HSE run on Ba2RhPdGa (space group P4/nmm, #129), Pd_Ga^× defect, 30-atom host supercell finished: average DOS within approximately ±0.4 eV of the Fermi level = 0.399 states/eV per atom
optB88-vdW run on CsLiHgF6 (space group P312, #149), H_i^× defect, 27-atom host supercell (remark: doubtful: the cells may differ in a second way, such as a distortion that only some of them made, so their differences needn't come from the stated change) finished: average DOS within approximately ±0.4 eV of the Fermi level = 0.402 states/eV per atom
HSE run on Ca5Si2Bi (space group Fmmm), neutral Bi-on-Ca antisite (9-fold site), 32-atom cell finished: average DOS within approximately ±0.4 eV of the Fermi level = 0.237 states/eV per atom
GGA-PBEsol run on PtNi2Cu4 (space group R3m) finished: average DOS within approximately ±0.4 eV of the Fermi level = 0.828 states/eV per atom, max. atomic spin moment ms = 0.173 μB
r²SCAN run on CoPtNi2Si5 (space group P3m1, #156), Zn_Si defect (site 5 of 5), 1 in every 20 substituted finished: average DOS within approximately ±0.4 eV of the Fermi level = 0.361 states/eV per atom
HSE03 run on MgTiPtPd (space group F-43m), neutral Pt vacancy, 32-atom cell finished: average DOS within approximately ±0.4 eV of the Fermi level = 0.568 states/eV per atom
r2SCAN+SOC run on SnCoGe (space group F-43m, #216), Pb_Ge defect, 1 in every 8 substituted finished: average DOS within approximately ±0.4 eV of the Fermi level = 0.571 states/eV per atom
HSE run on VPd2 (space group C2/m, #12) finished: average DOS within approximately ±0.4 eV of the Fermi level = 0.634 states/eV per atom
r2SCAN+rVV10 run on gamma2-Mn5Al8 finished: average DOS within approximately ±0.4 eV of the Fermi level = 0.479 states/eV per atom, spin polarization around the Fermi energy = -24.71 %, max. atomic spin moment ms = 3.375 μB
BEEF-vdW run on Zr4NbNi5Sn5 (space group R3m, #160) finished: average DOS within approximately ±0.4 eV of the Fermi level = 0.327 states/eV per atom
TPSS run on TaIrAl (space group P-62m, #189), Pt_Ir defect (next to 6 Al, 2 Ir and 3 Ta), 1 in every 9 substituted finished: average DOS within approximately ±0.4 eV of the Fermi level = 0.447 states/eV per atom
r2SCAN+rVV10 run on HfSnPt2Se8 (space group P-1, #2), Ta_Sn defect, 1 in every 4 substituted finished: average DOS within approximately ±0.4 eV of the Fermi level = 0.174 states/eV per atom
HSEsol run on Hf9In2Al (space group P4/mmm, #123), H_i^× defect, 24-atom host supercell finished: average DOS within approximately ±0.4 eV of the Fermi level = 0.588 states/eV per atom
SCAN run on Sc8P3S4 (space group C2/m, #12) finished: average DOS within approximately ±0.4 eV of the Fermi level = 0.394 states/eV per atom
BEEF-vdW run on SrLa2Sn2 (space group P4/mbm, #127), Pb_Sn defect, 1 in every 12 substituted finished: average DOS within approximately ±0.4 eV of the Fermi level = 0.849 states/eV per atom
optB88-vdW run on LaFeCoB2 (space group I-4m2, #119), Fe_Co^× defect, 25-atom host supercell finished: average DOS within approximately ±0.4 eV of the Fermi level = 0.727 states/eV per atom